Se on C's site in C (space group Fd-3m) (charge +1, 1 unpaired electron, no free-carrier scattering, 1e20 defects/cm³) was studied in PBEsol (partly with r2SCAN force constants) + T-matrix and Boltzmann transport (remark: the same calculation in r2SCAN missed its lab check on dopants that give free carriers; leaves out scattering by the defect's spin or reorientation; from a small supercell, whose images affect the defect strongly), where its mode-averaged phonon-defect scattering rate at 4 THz with only the interatomic force constants (IFCs) perturbed equals 18 ns⁻¹, its mode-averaged phonon-defect scattering rate at 6 THz with only the interatomic force constants (IFCs) perturbed equals 530 ns⁻¹, its mode-averaged phonon-defect scattering rate at 8 THz with only the interatomic force constants (IFCs) perturbed equals 120 ns⁻¹, its mode-averaged phonon-defect scattering rate at 12 THz with only the interatomic force constants (IFCs) perturbed equals 130 ns⁻¹, its mode-averaged phonon-defect scattering rate at 16 THz with only the interatomic force constants (IFCs) perturbed equals 130 ns⁻¹ and its mode-averaged phonon-defect scattering rate at 24 THz with only the interatomic force constants (IFCs) perturbed equals 87 ns⁻¹.

Within PBEsol (partly with r2SCAN force constants) + T-matrix and Boltzmann transport, C_O in rutile tin dioxide (1 × 10²⁰ cm⁻³ defects in the -1 charge state, 1 unpaired electron each, excluding scattering by free carriers) (remark: the same calculation in r2SCAN missed its lab check on dopants that give free carriers; the defect's scattering is probably a little low; leaves out scattering by the defect's spin or reorientation) is found to have a mode-averaged phonon-defect scattering rate at 1.5 THz with only the interatomic force constants (IFCs) perturbed of 0.36 ns⁻¹, a mode-averaged phonon-defect scattering rate at 2 THz with only the interatomic force constants (IFCs) perturbed of 1.4 ns⁻¹, a mode-averaged phonon-defect scattering rate at 3 THz with only the interatomic force constants (IFCs) perturbed of 27 ns⁻¹, a mode-averaged phonon-defect scattering rate at 4 THz with only the interatomic force constants (IFCs) perturbed of 27 ns⁻¹, a mode-averaged phonon-defect scattering rate at 6 THz with only the interatomic force constants (IFCs) perturbed of 45 ns⁻¹ and a mode-averaged phonon-defect scattering rate at 8 THz with only the interatomic force constants (IFCs) perturbed of 34 ns⁻¹.

Within PBEsol (partly with r2SCAN force constants) + T-matrix and Boltzmann transport, zinc-site potassium in wurtzite ZnO (space group P63mc, hexagonal) (charge -1, defect conc. 1E20 cm-3, w/o free-carrier scattering) (remark: the same calculation in r2SCAN missed its lab check on dopants that give free carriers; the defect's scattering is probably a little low; the longest shear waves are probably too slow) is found to have a mode-averaged phonon-defect scattering rate at 0.5 THz with only the interatomic force constants (IFCs) perturbed of 0.12 ns⁻¹ and a mode-averaged phonon-defect scattering rate at 1 THz with only the interatomic force constants (IFCs) perturbed of 1.8 ns⁻¹.

Within HSE06 (partly with r2SCAN force constants) + T-matrix and Boltzmann transport, Ni on Al's site in wurtzite AlN (space group P63mc) (charge -1, 2 unpaired electrons, no free-carrier scattering, 1e20 defects/cm³) (remark: the same calculation in r2SCAN missed its lab check on dopants that give free carriers; the defect's scattering is probably a little low; leaves out scattering by the defect's spin or reorientation; from a small supercell, whose images affect the defect strongly; the force constants are rough) is found to have a mode-averaged phonon-defect scattering rate at 2 THz with only the interatomic force constants (IFCs) perturbed of 4.7 ns⁻¹, a mode-averaged phonon-defect scattering rate at 3 THz with only the interatomic force constants (IFCs) perturbed of 49 ns⁻¹, a mode-averaged phonon-defect scattering rate at 4 THz with only the interatomic force constants (IFCs) perturbed of 180 ns⁻¹, a mode-averaged phonon-defect scattering rate at 6 THz with only the interatomic force constants (IFCs) perturbed of 90 ns⁻¹, a mode-averaged phonon-defect scattering rate at 8 THz with only the interatomic force constants (IFCs) perturbed of 82 ns⁻¹ and a mode-averaged phonon-defect scattering rate at 12 THz with only the interatomic force constants (IFCs) perturbed of 60 ns⁻¹.

Au_i in beta-silicon nitride (charge +1, defect conc. 1E20 cm-3, w/o free-carrier scattering) was studied in HSE06 (partly with r2SCAN force constants) + T-matrix and Boltzmann transport (remark: the same calculation in r2SCAN missed its lab check on dopants that give free carriers; the defect's scattering is probably a little low; this method makes the pure crystal's conductivity far too high), where its mode-averaged phonon-defect scattering rate at 2 THz with only the interatomic force constants (IFCs) perturbed equals 0.57 ns⁻¹, its mode-averaged phonon-defect scattering rate at 3 THz with only the interatomic force constants (IFCs) perturbed equals 12 ns⁻¹, its mode-averaged phonon-defect scattering rate at 4 THz with only the interatomic force constants (IFCs) perturbed equals 7.6 ns⁻¹, its mode-averaged phonon-defect scattering rate at 6 THz with only the interatomic force constants (IFCs) perturbed equals 22 ns⁻¹, its mode-averaged phonon-defect scattering rate at 8 THz with only the interatomic force constants (IFCs) perturbed equals 18 ns⁻¹ and its mode-averaged phonon-defect scattering rate at 12 THz with only the interatomic force constants (IFCs) perturbed equals 31 ns⁻¹.

Within r2SCAN + T-matrix and Boltzmann transport, As_N in indium nitride (neutral, defect concentration 1 × 10²⁰ cm⁻³) (remark: this method missed its lab check) is found to have a mode-averaged phonon-defect scattering rate at 0.5 THz with only the interatomic force constants (IFCs) perturbed of 0.013 ns⁻¹, a mode-averaged phonon-defect scattering rate at 1 THz with only the interatomic force constants (IFCs) perturbed of 0.33 ns⁻¹, a mode-averaged phonon-defect scattering rate at 1.5 THz with only the interatomic force constants (IFCs) perturbed of 3.7 ns⁻¹, a mode-averaged phonon-defect scattering rate at 2 THz with only the interatomic force constants (IFCs) perturbed of 50 ns⁻¹, a mode-averaged phonon-defect scattering rate at 3 THz with only the interatomic force constants (IFCs) perturbed of 53 ns⁻¹ and a mode-averaged phonon-defect scattering rate at 4 THz with only the interatomic force constants (IFCs) perturbed of 42 ns⁻¹.

Within HSE06 (partly with r2SCAN force constants) + T-matrix and Boltzmann transport, Na_Ga in gallium nitride (1 × 10^20 defects per cm^3, each with charge +1 and 3 unpaired electrons, no phonon scattering by free carriers) (remark: the same calculation in r2SCAN missed its lab check on dopants that give free carriers; the defect's scattering is probably a little low; leaves out scattering by the defect's spin or reorientation; the change in the bonds probably reaches beyond the atoms calculated; from a small supercell, whose images affect the defect strongly) is found to have a mode-averaged phonon-defect scattering rate at 1 THz with only the interatomic force constants (IFCs) perturbed of 0.50 ns⁻¹, a mode-averaged phonon-defect scattering rate at 1.5 THz with only the interatomic force constants (IFCs) perturbed of 3.0 ns⁻¹, a mode-averaged phonon-defect scattering rate at 2 THz with only the interatomic force constants (IFCs) perturbed of 14 ns⁻¹, a mode-averaged phonon-defect scattering rate at 3 THz with only the interatomic force constants (IFCs) perturbed of 230 ns⁻¹, a mode-averaged phonon-defect scattering rate at 4 THz with only the interatomic force constants (IFCs) perturbed of 88 ns⁻¹ and a mode-averaged phonon-defect scattering rate at 6 THz with only the interatomic force constants (IFCs) perturbed of 100 ns⁻¹.

Nb_Zn in indium gallium zinc oxide (space group R3m) (modeled as ordered, q = +3 defects at 1E20/cm³, no phonon scattering by electrons or holes) was studied in HSE06 (partly with r2SCAN force constants) + T-matrix and Boltzmann transport (remark: the same calculation in r2SCAN missed its lab check on dopants that give free carriers; the defect's scattering is probably a little low; the real, disordered material conducts heat much less well), where its mode-averaged phonon-defect scattering rate at 0.5 THz with only the interatomic force constants (IFCs) perturbed equals 0.066 ns⁻¹ and its mode-averaged phonon-defect scattering rate at 1 THz with only the interatomic force constants (IFCs) perturbed equals 1.7 ns⁻¹.

Ni_i in corundum (alumina) (neutral, defect concentration 1 × 10²⁰ cm⁻³) was studied in HSE06 (partly with r2SCAN force constants) + T-matrix and Boltzmann transport (remark: the same calculation in r2SCAN missed its lab check), where its mode-averaged phonon-defect scattering rate at 2 THz with only the interatomic force constants (IFCs) perturbed equals 3.6 ns⁻¹, its mode-averaged phonon-defect scattering rate at 3 THz with only the interatomic force constants (IFCs) perturbed equals 36 ns⁻¹, its mode-averaged phonon-defect scattering rate at 4 THz with only the interatomic force constants (IFCs) perturbed equals 200 ns⁻¹, its mode-averaged phonon-defect scattering rate at 6 THz with only the interatomic force constants (IFCs) perturbed equals 160 ns⁻¹, its mode-averaged phonon-defect scattering rate at 8 THz with only the interatomic force constants (IFCs) perturbed equals 150 ns⁻¹ and its mode-averaged phonon-defect scattering rate at 12 THz with only the interatomic force constants (IFCs) perturbed equals 170 ns⁻¹.

Pd on Mg's site in MgO (space group Fm-3m) (charge +2, no free-carrier scattering, 1e20 defects/cm³) was studied in PBEsol (partly with r2SCAN force constants) + T-matrix and Boltzmann transport (remark: the same calculation in r2SCAN missed its lab check on dopants that give free carriers; the defect's scattering is probably a little low), where its mode-averaged phonon-defect scattering rate at 2 THz with only the interatomic force constants (IFCs) perturbed equals 0.055 ns⁻¹, its mode-averaged phonon-defect scattering rate at 3 THz with only the interatomic force constants (IFCs) perturbed equals 0.25 ns⁻¹, its mode-averaged phonon-defect scattering rate at 4 THz with only the interatomic force constants (IFCs) perturbed equals 0.78 ns⁻¹, its mode-averaged phonon-defect scattering rate at 6 THz with only the interatomic force constants (IFCs) perturbed equals 12 ns⁻¹, its mode-averaged phonon-defect scattering rate at 8 THz with only the interatomic force constants (IFCs) perturbed equals 66 ns⁻¹ and its mode-averaged phonon-defect scattering rate at 12 THz with only the interatomic force constants (IFCs) perturbed equals 170 ns⁻¹.

Al_Zn in zinc selenide (charge +1, defect conc. 1E20 cm-3, w/o free-carrier scattering) was studied in HSE06 (partly with r2SCAN force constants) + T-matrix and Boltzmann transport (remark: the same calculation in r2SCAN missed its lab check on dopants that give free carriers; the defect's scattering is probably a little low), where its mode-averaged phonon-defect scattering rate at 0.5 THz with only the interatomic force constants (IFCs) perturbed equals 0.0054 ns⁻¹, its mode-averaged phonon-defect scattering rate at 1 THz with only the interatomic force constants (IFCs) perturbed equals 0.11 ns⁻¹, its mode-averaged phonon-defect scattering rate at 1.5 THz with only the interatomic force constants (IFCs) perturbed equals 1.5 ns⁻¹, its mode-averaged phonon-defect scattering rate at 2 THz with only the interatomic force constants (IFCs) perturbed equals 15 ns⁻¹ and its mode-averaged phonon-defect scattering rate at 3 THz with only the interatomic force constants (IFCs) perturbed equals 41 ns⁻¹.

Within r2SCAN + T-matrix and Boltzmann transport, interstitial Mg in α-Ga2O3 (space group R-3c) (charge +2, no free-carrier scattering, 1e20 defects/cm³) (remark: this method missed its lab check on dopants that give free carriers; the defect's scattering is probably a little low) is found to have a mode-averaged phonon-defect scattering rate at 1.5 THz with only the interatomic force constants (IFCs) perturbed of 3.5 ns⁻¹, a mode-averaged phonon-defect scattering rate at 2 THz with only the interatomic force constants (IFCs) perturbed of 12 ns⁻¹, a mode-averaged phonon-defect scattering rate at 3 THz with only the interatomic force constants (IFCs) perturbed of 110 ns⁻¹, a mode-averaged phonon-defect scattering rate at 4 THz with only the interatomic force constants (IFCs) perturbed of 150 ns⁻¹, a mode-averaged phonon-defect scattering rate at 6 THz with only the interatomic force constants (IFCs) perturbed of 110 ns⁻¹ and a mode-averaged phonon-defect scattering rate at 8 THz with only the interatomic force constants (IFCs) perturbed of 180 ns⁻¹.

Se_O in monoclinic hafnium oxide (space group P21/c) (O site with CN = 3, charge 0, relaxed off-site Se, defect conc. 1E20/cm³) was studied in PBEsol (partly with r2SCAN force constants) + T-matrix and Boltzmann transport (remark: the same calculation in r2SCAN missed its lab check; the host's anharmonic force constants fit less well than usual), where its mode-averaged phonon-defect scattering rate at 1.5 THz with only the interatomic force constants (IFCs) perturbed equals 3.8 ns⁻¹, its mode-averaged phonon-defect scattering rate at 2 THz with only the interatomic force constants (IFCs) perturbed equals 16 ns⁻¹, its mode-averaged phonon-defect scattering rate at 3 THz with only the interatomic force constants (IFCs) perturbed equals 61 ns⁻¹, its mode-averaged phonon-defect scattering rate at 4 THz with only the interatomic force constants (IFCs) perturbed equals 72 ns⁻¹, its mode-averaged phonon-defect scattering rate at 6 THz with only the interatomic force constants (IFCs) perturbed equals 120 ns⁻¹ and its mode-averaged phonon-defect scattering rate at 8 THz with only the interatomic force constants (IFCs) perturbed equals 130 ns⁻¹.

Within PBEsol (partly with r2SCAN force constants) + T-matrix and Boltzmann transport, Cl_i in cubic boron nitride (charge +1, defect conc. 1E20 cm-3, w/o free-carrier scattering) (remark: the same calculation in r2SCAN missed its lab check on dopants that give free carriers; the defect's scattering is probably a little low; from a small supercell, whose images affect the defect strongly; rough, as an atom is too loosely held to be harmonic; rough, as its distortion may be an artifact of one k-point) is found to have a mode-averaged phonon-defect scattering rate at 3 THz with only the interatomic force constants (IFCs) perturbed of 430 ns⁻¹, a mode-averaged phonon-defect scattering rate at 4 THz with only the interatomic force constants (IFCs) perturbed of 94 ns⁻¹, a mode-averaged phonon-defect scattering rate at 6 THz with only the interatomic force constants (IFCs) perturbed of 44 ns⁻¹, a mode-averaged phonon-defect scattering rate at 8 THz with only the interatomic force constants (IFCs) perturbed of 34 ns⁻¹, a mode-averaged phonon-defect scattering rate at 12 THz with only the interatomic force constants (IFCs) perturbed of 97 ns⁻¹ and a mode-averaged phonon-defect scattering rate at 16 THz with only the interatomic force constants (IFCs) perturbed of 140 ns⁻¹.

Ti_C in 4H-silicon carbide (4H, hexagonal C site, q=+1, 1 unpaired e⁻, Ti in a vacancy–interstitial-like position, 1·10²⁰ defects per cm³, free-carrier scattering neglected) was studied in r2SCAN + T-matrix and Boltzmann transport (remark: this method missed its lab check on dopants that give free carriers; the defect's scattering is probably a little low; leaves out scattering by the defect's spin or reorientation), where its mode-averaged phonon-defect scattering rate at 2 THz with only the interatomic force constants (IFCs) perturbed equals 0.45 ns⁻¹, its mode-averaged phonon-defect scattering rate at 3 THz with only the interatomic force constants (IFCs) perturbed equals 2.6 ns⁻¹, its mode-averaged phonon-defect scattering rate at 4 THz with only the interatomic force constants (IFCs) perturbed equals 11 ns⁻¹, its mode-averaged phonon-defect scattering rate at 6 THz with only the interatomic force constants (IFCs) perturbed equals 150 ns⁻¹, its mode-averaged phonon-defect scattering rate at 8 THz with only the interatomic force constants (IFCs) perturbed equals 190 ns⁻¹ and its mode-averaged phonon-defect scattering rate at 12 THz with only the interatomic force constants (IFCs) perturbed equals 180 ns⁻¹.

Within PBEsol (partly with r2SCAN force constants) + T-matrix and Boltzmann transport, Cr on Ga's site in zinc-blende GaP (space group F-43m) (charge -1, 4 unpaired electrons, no free-carrier scattering, 1e20 defects/cm³) (remark: the same calculation in r2SCAN missed its lab check on dopants that give free carriers; the defect's scattering is probably a little low; leaves out scattering by the defect's spin or reorientation; rough, as its electronic state depends on the k-points; sensitive to a small gap between the defect's levels) is found to have a mode-averaged phonon-defect scattering rate at 0.5 THz with only the interatomic force constants (IFCs) perturbed of 3.6 ns⁻¹, a mode-averaged phonon-defect scattering rate at 1 THz with only the interatomic force constants (IFCs) perturbed of 470 ns⁻¹, a mode-averaged phonon-defect scattering rate at 1.5 THz with only the interatomic force constants (IFCs) perturbed of 110 ns⁻¹, a mode-averaged phonon-defect scattering rate at 2 THz with only the interatomic force constants (IFCs) perturbed of 110 ns⁻¹ and a mode-averaged phonon-defect scattering rate at 3 THz with only the interatomic force constants (IFCs) perturbed of 64 ns⁻¹.

I on Si's site in diamond cubic Si (space group Fd-3m) (charge +2, 1 unpaired electron, no free-carrier scattering, 1e20 defects/cm³) was studied in r2SCAN + T-matrix and Boltzmann transport (remark: this method missed its lab check on dopants that give free carriers; leaves out scattering by the defect's spin or reorientation), where its mode-averaged phonon-defect scattering rate at 1 THz with only the interatomic force constants (IFCs) perturbed equals 0.48 ns⁻¹, its mode-averaged phonon-defect scattering rate at 1.5 THz with only the interatomic force constants (IFCs) perturbed equals 2.8 ns⁻¹, its mode-averaged phonon-defect scattering rate at 2 THz with only the interatomic force constants (IFCs) perturbed equals 12 ns⁻¹, its mode-averaged phonon-defect scattering rate at 3 THz with only the interatomic force constants (IFCs) perturbed equals 240 ns⁻¹, its mode-averaged phonon-defect scattering rate at 4 THz with only the interatomic force constants (IFCs) perturbed equals 160 ns⁻¹ and its mode-averaged phonon-defect scattering rate at 6 THz with only the interatomic force constants (IFCs) perturbed equals 120 ns⁻¹.